Computed values

At the HSE06 level, SrSiN2 (space group P21/c) shows a complexity factor of the electrons in HSE06 of 1, an electron mass in HSE06, in the lightest direction of 0.32 mₑ, an electron mass in HSE06, in the heaviest direction of 0.54 mₑ, a least vertical distance from the electrons' band to the next, near its edge, in HSE06 of 0.58 eV, an assured complexity factor of the electrons in HSE06 of 1 and an assured density-of-states mass of the electrons in HSE06 of 0.43 mₑ.
According to HSE06, O6Sn2Zr (space group P42/mnm, #136) has a complexity factor of the electrons in HSE06 of 1, an electron mass in HSE06, in the lightest direction of 0.34 mₑ, an electron mass in HSE06, in the heaviest direction of 0.38 mₑ, a least vertical distance from the electrons' band to the next, near its edge, in HSE06 of 0.44 eV, an assured complexity factor of the electrons in HSE06 of 1 and an assured density-of-states mass of the electrons in HSE06 of 0.36 mₑ.
According to HSE06, B2O6Sr3 (space group R-3c, #167) has a complexity factor of the electrons in HSE06 of 1, an electron mass in HSE06, in the lightest direction of 0.36 mₑ, an electron mass in HSE06, in the heaviest direction of 0.56 mₑ, a least vertical distance from the electrons' band to the next, near its edge, in HSE06 of 1.2 eV, an assured complexity factor of the electrons in HSE06 of 1 and an assured density-of-states mass of the electrons in HSE06 of 0.48 mₑ.
At the HSE06 level, O8Pb6Si (space group F-43m, #216) shows a complexity factor of the electrons in HSE06 of 3.8, an electron mass in HSE06, in the lightest direction of 0.54 mₑ, an electron mass in HSE06, in the heaviest direction of 0.54 mₑ, a least vertical distance from the electrons' band to the next, near its edge, in HSE06 of 0.77 eV, an assured complexity factor of the electrons in HSE06 of 3.8 and an assured density-of-states mass of the electrons in HSE06 of 1.31 mₑ.
According to HSE06, corundum-type Ga2O3 has a complexity factor of the electrons in HSE06 of 1, an electron mass in HSE06, in the lightest direction of 0.26 mₑ, an electron mass in HSE06, in the heaviest direction of 0.27 mₑ, an assured complexity factor of the electrons in HSE06 of 1, an assured density-of-states mass of the electrons in HSE06 of 0.26 mₑ and a least vertical distance from the electrons' band to the next, near its edge, in HSE06, up to 5 eV of 4.02 eV.
According to HSE06, NdHfSbO6 (space group P312) (remark: without spin-orbit coupling) has a complexity factor of the electrons in HSE06 of 1, an electron mass in HSE06, in the lightest direction of 0.44 mₑ, an electron mass in HSE06, in the heaviest direction of 0.63 mₑ, a least vertical distance from the electrons' band to the next, near its edge, in HSE06 of 2.43 eV, an assured complexity factor of the electrons in HSE06 of 1 and an assured density-of-states mass of the electrons in HSE06 of 0.48 mₑ.
At the HSE06 level, HfO5Y2 (space group Cmcm, #63) shows a complexity factor of the electrons in HSE06 of 1, an electron mass in HSE06, in the lightest direction of 0.51 mₑ, an electron mass in HSE06, in the heaviest direction of 0.56 mₑ, a least vertical distance from the electrons' band to the next, near its edge, in HSE06 of 1.15 eV, an assured complexity factor of the electrons in HSE06 of 1 and an assured density-of-states mass of the electrons in HSE06 of 0.51 mₑ.
At the HSE06 level, ordered Mg0.25Zn0.75O (space group Cm, #8) shows a complexity factor of the electrons in HSE06 of 1, an electron mass in HSE06, in the lightest direction of 0.29 mₑ, an electron mass in HSE06, in the heaviest direction of 0.29 mₑ, an assured complexity factor of the electrons in HSE06 of 1, an assured density-of-states mass of the electrons in HSE06 of 0.28 mₑ and a least vertical distance from the electrons' band to the next, near its edge, in HSE06, up to 5 eV of 4.39 eV.
According to HSE06, Ba3Bi2O8 (space group R-3m, #166) has a complexity factor of the electrons in HSE06 of 1, an electron mass in HSE06, in the lightest direction of 0.35 mₑ, an electron mass in HSE06, in the heaviest direction of 0.46 mₑ, a least vertical distance from the electrons' band to the next, near its edge, in HSE06 of 0.61 eV, an assured complexity factor of the electrons in HSE06 of 1 and an assured density-of-states mass of the electrons in HSE06 of 0.40 mₑ.
According to HSE06, AlTaO4 (space group C2/m) has a complexity factor of the electrons in HSE06 of 2.6, an electron mass in HSE06, in the lightest direction of 0.61 mₑ, an electron mass in HSE06, in the heaviest direction of 22.27 mₑ, a least vertical distance from the electrons' band to the next, near its edge, in HSE06 of 0.39 eV, an assured complexity factor of the electrons in HSE06 of 2.2 and an assured density-of-states mass of the electrons in HSE06 of 2.04 mₑ.
According to HSE06, Bi3SbO7 (space group P-1) has a complexity factor of the electrons in HSE06 of 2, an electron mass in HSE06, in the lightest direction of 0.76 mₑ, an electron mass in HSE06, in the heaviest direction of 1.82 mₑ, a least vertical distance from the electrons' band to the next, near its edge, in HSE06 of 0.19 eV, an assured complexity factor of the electrons in HSE06 of 2 and an assured density-of-states mass of the electrons in HSE06 of 1.58 mₑ.
According to HSE06, CCaN2 (space group R-3m, #166) has a complexity factor of the electrons in HSE06 of 1.1, an electron mass in HSE06, in the lightest direction of 0.50 mₑ, an electron mass in HSE06, in the heaviest direction of 1.00 mₑ, a least vertical distance from the electrons' band to the next, near its edge, in HSE06 of 2.7 eV, an assured complexity factor of the electrons in HSE06 of 1.1 and an assured density-of-states mass of the electrons in HSE06 of 0.62 mₑ.
According to HSE06, Er2O7Ti2 pyrochlore (remark: without spin-orbit coupling) has a complexity factor of the electrons in HSE06 of 1.7, an electron mass in HSE06, in the lightest direction of 1.12 mₑ, an electron mass in HSE06, in the heaviest direction of 1.12 mₑ, a least vertical distance from the electrons' band to the next, near its edge, in HSE06 of 0.00 eV, an assured complexity factor of the electrons in HSE06 of 1.7 and an assured density-of-states mass of the electrons in HSE06 of 1.63 mₑ.
According to HSE06, β-Al2O5Ti has a complexity factor of the electrons in HSE06 of 1, an electron mass in HSE06, in the lightest direction of 1.66 mₑ, an electron mass in HSE06, in the heaviest direction of 4.09 mₑ, a least vertical distance from the electrons' band to the next, near its edge, in HSE06 of 0.07 eV, an assured complexity factor of the electrons in HSE06 of 1 and an assured density-of-states mass of the electrons in HSE06 of 2.75 mₑ.
According to HSE06, BaCaO6Ti2 (space group P4/mmm, #123) has a complexity factor of the electrons in HSE06 of 3.8, an electron mass in HSE06, in the lightest direction of 0.68 mₑ, an electron mass in HSE06, in the heaviest direction of 0.71 mₑ, a least vertical distance from the electrons' band to the next, near its edge, in HSE06 of 0.00 eV, an assured complexity factor of the electrons in HSE06 of 3.8 and an assured density-of-states mass of the electrons in HSE06 of 1.69 mₑ.
According to HSE06, wurtzite-derived N3PZn2 has a complexity factor of the electrons in HSE06 of 1, an electron mass in HSE06, in the lightest direction of 0.32 mₑ, an electron mass in HSE06, in the heaviest direction of 0.39 mₑ, a least vertical distance from the electrons' band to the next, near its edge, in HSE06 of 1.89 eV, an assured complexity factor of the electrons in HSE06 of 1 and an assured density-of-states mass of the electrons in HSE06 of 0.34 mₑ.
According to HSE06, orthorhombic O3SnSr (space group Pnma, #62) has a complexity factor of the electrons in HSE06 of 1, an electron mass in HSE06, in the lightest direction of 0.31 mₑ, an electron mass in HSE06, in the heaviest direction of 0.37 mₑ, an assured complexity factor of the electrons in HSE06 of 1, an assured density-of-states mass of the electrons in HSE06 of 0.34 mₑ and a least vertical distance from the electrons' band to the next, near its edge, in HSE06, up to 5 eV of 3.14 eV.
According to HSE06, BaO3Si (space group P212121, #19) has a complexity factor of the electrons in HSE06 of 1, an electron mass in HSE06, in the lightest direction of 0.40 mₑ, an electron mass in HSE06, in the heaviest direction of 0.48 mₑ, a least vertical distance from the electrons' band to the next, near its edge, in HSE06 of 1.05 eV, an assured complexity factor of the electrons in HSE06 of 1 and an assured density-of-states mass of the electrons in HSE06 of 0.44 mₑ.
At the HSE06 level, Cd2Sb2O7 (space group Fd-3m) shows a complexity factor of the electrons in HSE06 of 1, an electron mass in HSE06, in the lightest direction of 0.25 mₑ, an electron mass in HSE06, in the heaviest direction of 0.25 mₑ, a least vertical distance from the electrons' band to the next, near its edge, in HSE06 of 2.95 eV, an assured complexity factor of the electrons in HSE06 of 1 and an assured density-of-states mass of the electrons in HSE06 of 0.24 mₑ.
According to HSE06, Ba4MgN6Si2 (space group Fddd, #70) has a complexity factor of the electrons in HSE06 of 2.5, an electron mass in HSE06, in the lightest direction of 0.56 mₑ, an electron mass in HSE06, in the heaviest direction of 1.87 mₑ, a least vertical distance from the electrons' band to the next, near its edge, in HSE06 of 0.35 eV, an assured complexity factor of the electrons in HSE06 of 2.5 and an assured density-of-states mass of the electrons in HSE06 of 1.54 mₑ.
According to HSE06, Mg2O4Si (space group Pbam, #55) has a complexity factor of the electrons in HSE06 of 1, an electron mass in HSE06, in the lightest direction of 0.39 mₑ, an electron mass in HSE06, in the heaviest direction of 0.44 mₑ, a least vertical distance from the electrons' band to the next, near its edge, in HSE06 of 1.88 eV, an assured complexity factor of the electrons in HSE06 of 1 and an assured density-of-states mass of the electrons in HSE06 of 0.40 mₑ.
At the HSE06 level, Bi3NbO7 (space group C2221, #20) shows a complexity factor of the electrons in HSE06 of 0.9, an electron mass in HSE06, in the lightest direction of 0.77 mₑ, an electron mass in HSE06, in the heaviest direction of 0.87 mₑ, a least vertical distance from the electrons' band to the next, near its edge, in HSE06 of 0.17 eV, an assured complexity factor of the electrons in HSE06 of 0.8 and an assured density-of-states mass of the electrons in HSE06 of 0.66 mₑ.
According to HSE06, Ba3In2O9W (space group P-3m1, #164) has a complexity factor of the electrons in HSE06 of 4.4, an electron mass in HSE06, in the lightest direction of 2.00 mₑ, an electron mass in HSE06, in the heaviest direction of 39.2 mₑ, a least vertical distance from the electrons' band to the next, near its edge, in HSE06 of 0.14 eV, an assured complexity factor of the electrons in HSE06 of 0.6 and an assured density-of-states mass of the electrons in HSE06 of 3.12 mₑ.
At the HSE06 level, CaCdO2 (space group R-3m, #166) shows a complexity factor of the electrons in HSE06 of 1, an electron mass in HSE06, in the lightest direction of 0.32 mₑ, an electron mass in HSE06, in the heaviest direction of 0.32 mₑ, an assured complexity factor of the electrons in HSE06 of 1, an assured density-of-states mass of the electrons in HSE06 of 0.31 mₑ and a least vertical distance from the electrons' band to the next, near its edge, in HSE06, up to 5 eV of 4.23 eV.